DFT results

1T-PtSe2 in P-3m1, 2D form, 1-layer slab; DFT (PBE); ionization potential 5.56 eV
monoclinic WMo2S6 in Cm, 2D form, 2L; HSE06@PBE (remark: doubtful); ionization potential 5.57 eV